Compound  Space group  System  Theory  Remark  Result
TaC  Fm-3m  interstitial N, most stable site, N next to 1 C, N taken from N2 gas  PBEsol on rescaled r2SCAN geometries  not checked against measurements  solution energy without ZPE correction 3.89 eV; ZPE-corrected solution energy (ZPE from r2SCAN) 3.95 eV
(10-13) twin grain boundary in WC-structured WC  -  -  DFT (r2SCAN)  not checked against measurements  separation energy per unit area with respect to the crystal's relaxed free surfaces 7.34 J m⁻²; work of separation of the perfect crystal along the grain boundary planes 10.15 J m⁻²
Re diffusion in bulk fcc Ir  -  -  DFT-PBEsol  the same calculation in r2SCAN missed its lab check; not relaxed in its magnetic state  energy difference between the substitutional Re–vacancy pair on Ir sites and the most stable state of Re there 1.86 eV
isolated neutral Si–Re atom pair  -  lowest-energy electronic solution found, classical scattering integral over the repulsive part of the pair potential, energy as ECM  scalar-relativistic LDA  not checked against measurements  transport cross section at 100 eV 3.86 Å²; transport cross section at 300 eV 2.40 Å²; transport cross section at 1000 eV 1.26 Å²; transport cross section at 3000 eV 0.641 Å²
added fluorine atom in amorphous Mo2C  -  in one cell, at the highest saddle of the easiest endless path, with nearby atoms Mo 2.09, Mo 2.16, Mo 2.20, Mo 2.44, Mo 2.55 Å away, without zero-point energy  RPBE on rescaled r2SCAN geometries  not checked against measurements; for H in metallic glasses such barriers are mostly above the measured ones; a learned potential made the glass  per-atom permeation barrier relative to gaseous F2 0.82 eV; activation energy for diffusion Qd 2.15 eV
gas-phase dissociative ionization e⁻ + AlCl2(NHMe) → AlCl(NHMe)⁺ + Cl + 2 e⁻  -  -  PBE0-D3(BJ)//ωB97X-D3(BJ)  not checked against measurements  thermochemical threshold at 0 K 12.24 eV
N-covered Ru(0001) at a coverage of 7.9 N atoms/nm², starting from the clean surface  -  reaction NH3(g) → N(surface) + 3/2 H2(g), lateral cell area of 0.76 nm²  r2SCAN+rVV10  this method missed its lab check  average reaction energy from zero to this coverage 0.21 eV
isolated neutral Hf–W atom pair  -  lowest state found, head-on (180° c.m. scattering), c.m. energies  scalar-relativistic PBE0  not checked against measurements  r_min at 300 eV 0.970 angstrom; r_min at 1000 eV 0.750 angstrom; r_min at 3000 eV 0.573 angstrom
4H-silicon carbide  -  Fe incorporated on the Si sublattice, 4H polytype, charge -1, spin 5/2, on the hexagonal site of Si, about C3v symmetry, nucleus: Fe with 4 C at 2.00 to 2.01 Å, part of the defect and with the most spin  hybrid DFT (HSE06)  transition-metal guests' couplings missed their lab check; the orbital term is left out, and may be large  isotropic hyperfine constant a of iron-57 -10.6 MHz; anisotropic ⁵⁷Fe hyperfine coupling constant b (A∥ = a + 2b) 0.01 MHz
reaction Ru(acac)2(CO)2* → Ru(acac)2(CO)* + CO* on Al-terminated RuAl(100) precovered with 1.9 acac per nm²  -  1.61 nm² cell, acac: acetylacetonate  harmonic transition-state theory on RPBE//rev-vdW-DF2  the barrier may be too high, as the path starts above the reactants' lowest state; the saddle has no imaginary mode on a rigid slab; may be too fast, as any rise to the separated fragments isn't counted; the reactant is unbound in this method, so this means little  log₁₀ of the forward rate constant kf (s⁻¹) at 200 °C 0.1; log₁₀ of the forward rate constant kf (s⁻¹) at 300 °C 2.3; log₁₀ of the forward rate constant kf (s⁻¹) at 400 °C 3.9
splitting of chemisorbed SiF2 into adsorbed SiF and a fluorine adatom on Si-terminated MoSi2(112) with the tetragonal structure  -  -  harmonic transition-state theory on r2SCAN+rVV10//rev-vdW-DF2  the same calculation in rev-vdW-DF2 missed its lab check on barriers; the surface itself rearranges  log₁₀ of the forward rate constant kf (s⁻¹) at 200 °C 5.6; log₁₀ of the forward rate constant kf (s⁻¹) at 300 °C 6.7; log₁₀ of the forward rate constant kf (s⁻¹) at 400 °C 7.6; log10 of the reverse rate coefficient in s⁻¹ per surface site at 300 °C, for unit coverages of the reacting species 5.3; log₁₀ of the surface reaction probability per collision from the gas phase at 300 °C 0.0
melt-quenched amorphous InGaZnO4 (quench rate 270 K/ps)  -  O atom (bonded to 1 In, 1 Ga and 2 Zn; 3.36 Å from the defect) (the lower in coupling of 2 such) at an O vacancy (charge 0; the missing O was bonded to 2 In and 1 Zn; nearest metals Zn at 1.7 Å, In at 1.9 Å, In at 2.4 Å, Zn at 2.9 Å and Zn at 3.1 Å)  DFT (r2SCAN)  such values missed their lab check; a learned potential made the glass  C_Q(¹⁷O) -3.28 MHz; asymmetry parameter η of the electric field gradient tensor 0.82
substrate-free HfO2 film with a thickness of 6 cation layers, cut parallel to the (100) plane of the polar Pca21 crystal  -  peroxide-type oxygen adsorption on both sides, 2 O per side per 25 Å² cell, polar c-axis  one-shot HSE06 on r2SCAN+rVV10 orbitals and geometries  not checked against measurements; the k-mesh can miss a band edge  ionization energy averaged over both surfaces 8.87 eV; χ (mean of both faces) 3.66 eV; calculated band gap (counting any surface states) 5.2 eV
Mo(CO)2* → Mo(CO)* + CO* on Si-terminated Mo3Si(110)  -  -  optB88-vdW//rev-vdW-DF2  this method puts whole depositions too far uphill  reaction energy at infinite separation of the adsorbed species 0.11 eV
gas-phase reaction [GaEtCl2]2 → 2 GaEtCl2  -  -  a collision-limit estimate on ωB97M-V//PBE0-D3(BJ)  not checked against measurements  log10 of an upper bound on the high-pressure rate constant in s⁻¹ at 200 °C 8.1; log10 of an upper bound on the high-pressure rate constant in s⁻¹ at 300 °C 10.1; log10 of an upper bound on the high-pressure rate constant in s⁻¹ at 400 °C 11.6
N-doped 180° (010) domain wall (N on the O site) in the polar orthorhombic Pca2_1 phase of Hf0.5Zr0.5O2  -  for a defect in the -1 charge state on the 3-fold oxygen site at (0.25, 0.75, 0.25) of the nonpolar parent cell, one per 53 Å² of wall, cation layers alternating along c, tetragonal distortion unreversed, polar layers in registry, wall advancing without O leaving its cation tetrahedron  LDA on r2SCAN+rVV10 geometries  not checked against measurements  barrier to domain-wall motion in the defect-free reference, same wall area 0.080 eV